Computed values

formula; space group; system; method; remark; theoretical band gap [eV]; experiment
monoclinic SnMgSiGeN4; Cm, no. 8; superlattice, 1/1 stacking; DFT-PBEsol; -; 0.91; -
SnSSe; -; nanosheet, two monolayers stacked with a 180° twist, sulfur above sulfur; HSE03; -; 1.17; -
C1b MnCoSb; -; -; DFT (r2SCAN); doubtful; 0.00; -
tetragonal Mg2TeSe; P4/mmm, no. 123; superlattice, 1/1 stacking; HSE06@PBE; -; 1.42; -
MnFeCoNi2; Pm; 1 + 1 superlattice; RPBE; -; 0.00; -
anatase (titanium dioxide); -; -; hybrid DFT (HSE06); -; 3.64; band gap 3.2 eV (anatase)
Bi2SeTe2; -; nanosheet, 2L, parallel, top-layer Te over bottom-layer Bi; hybrid DFT (HSE06); -; 0.96; -
trigonal CdMgSSe; P3m1, no. 156; -; TASK; -; 3.35; -
InGaSeTe; -; nanosheet, bilayer, one layer rotated by 180°, Te at the hollow site; PBE+D3(BJ); -; 0.96; -
GaS; -; sheet; r2SCAN+D3(BJ); -; 2.87; -
trigonal ScAlB2N4; P3m1, no. 156; superlattice, 1/1 stacking; RPBE; -; 1.98; -
PbHgTe2; -; nanosheet, two monolayers stacked with a 180° twist, tellurium above tellurium; hybrid DFT (HSE06); doubtful: the k-mesh, or the interpolation on it, may be too coarse; 0.86; -